DFT results

Ba₃Au₃P₂ (space group Cmcm) was studied in r2SCAN+rVV10, where its CIELAB lightness L* equals 72, its a* (CIELAB colour) equals -2, its CIELAB b* equals 5 and its C* value in CIELAB color space equals 5.